DFT results

PBEsol run on Nb₃Ru₄In (R3̄m), Pt-on-Ru substitution (next to 1 In, 7 Nb and 6 Ru), 1 in every 16 substituted finished: density of states within about 0.4 eV of the Fermi energy = 0.811 states/eV per atom
PBEsol run on Ti₄SnBiN₂ (P6̄m2), (112̄0) slab, 4.8 Å thick finished: work function = 3.8 eV
r2SCAN+SOC run on SmN (Fm-3m) (remark: doubtful: the cells may be in different spin or electronic states, so their differences needn't come from the stated change) finished: density of states within about 0.4 eV of the Fermi energy = 1.411 states/eV per atom
PBEsol run on nickel oxide (R3̄m), vanadium-on-Ni substitution, 1 in every 26 substituted (remark: doubtful) finished: net spin magnetization integrated over the cell = 0.422 μB, largest atomic spin magnetic moment = 1.571 μB